DFT results

Q: What does RPBE//rev-vdW-DF2 give for Rh(CCHCHCHCH)(CH2CHCHCH2) (with cyclic CCHCHCHCH) adsorbed on the Rh(100) slab (remark: the same calculation in rev-vdW-DF2 missed its lab check; an adsorbate's ring lies on the surface, and has nearly left its metal)?
A: The energy of formation from Rh(s), CH4(g) and H2(g) is 10.10 eV.

Task: estimate the PBEsol ΔSCF on r²SCAN+rVV10 geometries result for a Cl atom (bonded to 3 Ru of the surface; one of 2 alike) of reacted WCl6 (split into Cl4W (on Ru) and 2 × Cl (on Ru)) on pristine Ru(0001) (coverage 0.99 per nm²) (remark: not checked against measurements; other products may be lower).
Answer: BE(Cl 2p3/2) + Φ(adsorbate-free surface) − BE(Cl 2p3/2, Cl bonded to W in WCl6 gas) -1.56 eV

Q: What does PBE0-D3(BJ)//ωB97X-D3(BJ) give for the homogeneous gas-phase protolytic reaction between Hf(NH2)3F and NH3 producing Hf(NH2)4 and HF (remark: the same calculation in ωB97M-V missed its lab check on transition metals' reaction enthalpies)?
A: The enthalpy of reaction at 298 K is 120.9 kJ/mol.

Q: What does HSE06 give for Be on Al's site next to Zr on Al's site in wurtzite AlN (P63mc) (charge +1, spin 1/2, about C1 symmetry, nucleus: Al with 4 N at 1.87 to 1.90 Å, 1.89 Å from the atom with the most spin, the higher in isotropic coupling's size of 2 such) (remark: the isotropic part lacks core polarization)?
A: The isotropic hyperfine parameter a for ²⁷Al is -27.8 MHz and the ²⁷Al anisotropic hyperfine constant b (A∥ = a + 2b) is 1.08 MHz.

Q: What does r²SCAN molecular dynamics give for the gallium recoil atom in gallium nitride (GaN) (P63mc, hexagonal) (wurtzite structure, bonded to 4 N, 192-atom cell at 0 K, kicked along [-0.52 1 -0.48 0.13], 41° from pointing at a bonded neighbour, on a line that passes 0.5 Å from the Ga atom 3.2 Å ahead, one trajectory after a recoil of 46.9 eV)?
A: The final number of gallium vacancies (V_Ga) is 1, the final number of nitrogen vacancies (V_N) is 1, the number of displaced atoms remaining (interstitial, off-site or antisite) is 3, the number of atoms relocated to another lattice site of their own species is 2 and the final distance of the primary recoil atom from its original lattice site is 2.9 Å.

Q: What does r²SCAN ΔSCF on r²SCAN+rVV10 geometries give for a surface Zn atom (bonded to 3 O, and to C of the adsorbate; 0.2 Å above the adsorbate-free surface's top heavy atom) beside the adsorbed product of the step ZnEt2 → ZnEt* + Et* on wurtzite (B4) ZnO with a bare (10-10) surface (coverage 0.75 per nm²) (remark: its lab check passed, but had no case like this; its calibration, in a metal, may not carry over; the product may have lower forms)?
A: The BE(Zn 2p3/2) relative to E_vac of the surface prior to adsorption (single-line experimental calibration) is 1025.95 eV.

Task: estimate the HSE06 result for Al on Ga's site near the interface of amorphous HfO2 on amorphous InGa3Zn2O8 (0.6 Å into the amorphous InGa3Zn2O8 from interface 2, at a site bonded to 4 O, Fermi level at the VBM of amorphous InGa3Zn2O8, against fcc Al and α-Ga) (remark: one site in one model; a hybrid's energy for a metal is a doubtful reference; not checked against measurements).
Answer: ΔHf (q = 0) -2.72 eV

Task: estimate the HSE06 ΔSCF on r²SCAN geometries result for a Ga atom (neighbours O at 1.88, 1.92, 1.97 and 2.05 Å; H at 1.63 Å; nearest metal Zn at 2.97 Å; 1.63 Å from the defect) at an O vacancy with one H 4.1 Å away (charge -1; as H on metal; the missing O was bonded to 2 Ga and 1 Zn; the metals nearest to the vacant site are In at 2.0 Å, In at 2.1 Å, In at 2.4 Å, Ga at 2.8 Å and Ga at 3.5 Å) in amorphous InGaZnO4 (remark: not checked against measurements; a learned potential made the glass; it may ionize in a larger cell; metals trap two of the electrons, and in HSE06 such forms are almost never as stable as charge +1; without the cell's charged background, about 0.2 eV higher per unit of positive charge).
Answer: ΔEB(Ga 2p) with respect to the pristine-film Ga average -0.51 eV